First-principles data

1. arsenic pentafluoride (R32, no. 155): r²SCAN+rVV10 shear modulus 5 GPa, Young's modulus 14 GPa
2. Sr8Ti5Re3O24 (strontium titanium rhenium oxide) (P-1, no. 2): r²SCAN+U, by a search for non-collinear orders net moment with spins free to turn 0.82 μB per formula unit
3. LiV2O2F2 (I41md, no. 109): r²SCAN+U net moment 0.00 μB/atom
4. K2NiN2H2 (C2/m, no. 12): r²SCAN+rVV10 largest atomic moment 1.16 μB, magnetisation 0.00 T, lead of parallel spins over the best other order -10 meV per magnetic atom
5. HgBe4Se5 (mercury beryllium selenide) (C2, no. 5): r²SCAN+rVV10 volume 19.0 Å³/atom
6. MnPd2Al6 intermetallic (I4/mmm, no. 139): r2SCAN volume 17.2 Å³/atom
7. cubic perovskite BaCrO3: r2SCAN shear modulus 110 GPa, Young's modulus 274 GPa
8. Ni3OsO6 (nickel osmium oxide) (R3, no. 146): r²SCAN+U volume 10.1 Å³/atom
9. Ni2Bi (C2/m): r²SCAN+rVV10 density 10.58 g/cm³, energy above competing phases 41 meV/atom, cohesive energy 4.08 eV/atom, states at Fermi level 0.85 per eV per atom
10. tellurium disulfide (Ama2, no. 40): r²SCAN+rVV10 net moment 0.00 μB/atom
11. Zr2Os3Zn (P63/mmc), (0001) surface: r2SCAN work function 3.66 eV
12. In3WN5 (Pnma): r2SCAN density 7.87 g/cm³, energy above competing phases 64 meV/atom, cohesive energy 4.50 eV/atom